First-principles data

crystal & symmetry & functional & result & lab value \\
\hline
CaVSi₄O₁₁ & Pna2₁ & r2SCAN+U shifted to the HSE06 gap & refractive index for 589 nm light polarised parallel to the a-axis 1.53; refractive index for 589 nm light polarised parallel to the b-axis 1.53; nc(589 nm) 1.58 & - \\
Co2Te3O7(SeO3) & Pnma & r2SCAN+U shifted to the HSE06 gap & refractive index for 589 nm light polarised parallel to the a-axis 2.15; refractive index for 589 nm light polarised parallel to the b-axis 2.22; nc(589 nm) 2.07 & - \\
Pb2Bi2S5 & P-3m1 & r2SCAN shifted to the HSE06 gap+SOC & real part of the refractive index at 589 nm with the electric field perpendicular to c 4.91; nc(589 nm) 4.74 & - \\
Cs₂AgPdCl₅ & P4/mmm & r2SCAN+rVV10 shifted to the HSE06 gap & real part of the refractive index at 589 nm with the electric field perpendicular to c 2.66; nc(589 nm) 1.91 & - \\
colquiriite-type LiSrAlF₆ & - & r2SCAN shifted to the HSE06 gap & real part of the refractive index at 589 nm with the electric field perpendicular to c 1.39; nc(589 nm) 1.40 & LiSrAlF6 (P-31c): refractive index 1.405 (single crystal, in the basal plane, Cr3+-doped laser crystal), refractive index 1.407 (single crystal, along c, lightly Cr-doped) \\
KSr2BiF8 & I4/mmm & r2SCAN shifted to the HSE06 gap & real part of the refractive index at 589 nm with the electric field perpendicular to c 1.57; nc(589 nm) 1.58 & - \\
C₁₀H₁₀ClNO₃ & P2₁ & r2SCAN+rVV10 shifted to the HSE06 gap & principal refractive index at 589 nm (38° from a) 1.67; refractive index for 589 nm light polarised parallel to the b-axis 1.70; 589 nm refractive index for polarization 38° off the c-axis 1.94 & - \\
K₂YGaBr₆ & R3 & r2SCAN+rVV10 shifted to the HSE06 gap & real part of the refractive index at 589 nm with the electric field perpendicular to c 1.91; nc(589 nm) 1.89 & - \\
C₁₀H₁₄N₂O₅ & P1 & r2SCAN+rVV10 shifted to the HSE06 gap & real part of the refractive index at 589 nm with the electric field 46° off the b axis 1.53; principal refractive index at 589 nm (41° from a) 1.70; 589 nm refractive index for polarization 31° off the c-axis 1.82 & - \\
Fr2KV3F12 & R-3 & r2SCAN+U shifted to the HSE06 gap & real part of the refractive index at 589 nm with the electric field perpendicular to c 1.55; nc(589 nm) 1.58 & - \\
SrZnSb & C2/m & r2SCAN+rVV10 shifted to the HSE06 gap & 589 nm refractive index for polarization 12° off the c-axis 3.84; refractive index for 589 nm light polarised parallel to the b-axis 4.57; principal refractive index at 589 nm (22° from a) 4.59 & - \\
RbVS2 & C2/c & r2SCAN+rVV10 shifted to the HSE06 gap & 589 nm refractive index for polarization 6° off the c-axis 2.15; principal refractive index at 589 nm (36° from a) 2.43; n(589 nm, E nearly ⊥ ac) 5.09 & - \\